At the DFT (r2SCAN) level, Zn$_{2}$SrAs$_{2}$ [P$\bar{3}$m1] shows a conduction-band effective mass of 0.17 m_e.

According to DFT (r2SCAN), HgMgLi$_{2}$Sb$_{2}$ [I$\bar{4}$2d] has a conduction-band effective mass of 0.25 m_e.

According to DFT (r2SCAN), TlLaO2 [R-3m] has a conduction-band effective mass of 0.67 m_e.

At the r2SCAN+rVV10 level, r-boron monosulfide [R$\bar{3}$m] shows a conduction-band effective mass of 0.45 m_e.